First-principles data

Task: estimate the LAK + defect scattering theory result for a substitutional Ga dopant in cubic Mo (Im-3m).
Answer: dilute-limit defect resistivity per at.% 6.92 μΩ cm per at.%

Q: What does HSE06 on r2SCAN geometries give for an O atom (bonded to 3 In; 3.89 Å from the defect) at interstitial H (charge -1; as a hydroxyl; nearest metals Zn at 2.3 Å, In at 2.5 Å, In at 2.6 Å, In at 2.6 Å and In at 2.8 Å) in amorphous indium gallium zinc oxide with an atomic ratio of In:Ga:Zn = 4:1:1 (remark: such values missed their lab check; a learned potential made the glass; it may ionize in a larger cell; metals trap two of the electrons, and in HSE06 such forms are almost never as stable as charge +1)?
A: The ¹⁷O quadrupole coupling C_Q (eQV_zz/h) is -1.68 MHz.